Computed values

compound & functional & remark & site-to-site variation (standard deviation) of the +1/-1 defect level [eV] & site-to-site standard deviation of the +1/-1 thermodynamic transition level, allowing any energy-lowering hop in each charge state [eV] & standard deviation across defect sites of the +1/-1 thermodynamic transition level (non-hydride configurations excluded at charge -1) [eV] \\
\hline
amorphous tin zinc oxide (Sn:Zn = 1:2 in atomic ratio) with interstitial hydrogen & HISS & a learned potential made the glass; not checked against measurements; some of its traps are shallow in r2SCAN, and may ionise in a larger cell & 0.25 & 0.23 & 0.27 \\